C14H10ClN3O3S in P-1; r2SCAN+rVV10; conduction-band effective mass 7.20 mₑ
V2MnAg2SrO8 in C2/c; r2SCAN+U; conduction-band effective mass 1.20 mₑ
C14H14MnN2O5S2 in C2/c; r2SCAN+rVV10; conduction-band effective mass 2.50 mₑ
WNbBa2N5 in Cmc21; r²SCAN; conduction-band effective mass 1.20 mₑ
C6H18B3Cl6N3Si3 in R3c; r2SCAN+rVV10; conduction-band effective mass 1.80 mₑ
PdLi2Br6 in P-31m; r2SCAN+rVV10; conduction-band effective mass 2.80 mₑ
W2AlInO8 in P-3m1; r2SCAN+U; conduction-band effective mass 3.20 mₑ
Ag2BaSeS in I4cm; r2SCAN+rVV10; conduction-band effective mass 0.21 mₑ
PuSc6O12 in R-3; r²SCAN; conduction-band effective mass 37.00 mₑ
C4H16N10O6Se in P-1; r2SCAN+rVV10; conduction-band effective mass 1.50 mₑ
VNa6O5Br in F-43m; r²SCAN; conduction-band effective mass 11.00 mₑ
ZrFe2Ba3O8 in P-3m1; r2SCAN+U; conduction-band effective mass 5.80 mₑ
CuYPbS3 in Pnma; r²SCAN; conduction-band effective mass 0.82 mₑ
rhombohedral TaBiBa2O6; r²SCAN; conduction-band effective mass 0.56 mₑ
MnLa2BaS5 in I4/mcm; r²SCAN; conduction-band effective mass 0.61 mₑ
chalcopyrite zinc germanium nitride; r²SCAN; conduction-band effective mass 0.20 mₑ
OsTlOCl4 in C2/m; r2SCAN+rVV10; conduction-band effective mass 2.30 mₑ
CdZn2AsI3 in Pm; r2SCAN+rVV10; conduction-band effective mass 0.17 mₑ
MoTiZrO6 in Pc; r2SCAN+U; conduction-band effective mass 1.10 mₑ
NaC6O2Br4 in P21/c; r2SCAN+rVV10; conduction-band effective mass 5.10 mₑ
Ge3MoF9 in Cc; r2SCAN+U; conduction-band effective mass 1.70 mₑ
SnCa2Se4 in Cmmm; r2SCAN+rVV10; conduction-band effective mass 0.30 mₑ
AgCaF3 in Cmmm; r²SCAN; conduction-band effective mass 0.67 mₑ
Mg2Cs2S3 in C2/m; r2SCAN+rVV10; conduction-band effective mass 0.35 mₑ
BeKAs in Pnma; r²SCAN; conduction-band effective mass 1.00 mₑ
BeMgB14 in Imma; r²SCAN; conduction-band effective mass 0.52 mₑ
LiIn2CrCl6 in Fm-3m; r2SCAN+U; conduction-band effective mass 2.40 mₑ
KCoS2O8 in C2/m; r2SCAN+U; conduction-band effective mass 6.00 mₑ
V2HfO6 in Cm; r2SCAN+U; conduction-band effective mass 4.40 mₑ
BaBiO5As in C2/m; r²SCAN; conduction-band effective mass 0.54 mₑ
C2H9Ag2N2S3Sb in Pc; r2SCAN+rVV10; conduction-band effective mass 1.20 mₑ
Y2MoO12Se3 in P-1; r²SCAN; conduction-band effective mass 8.90 mₑ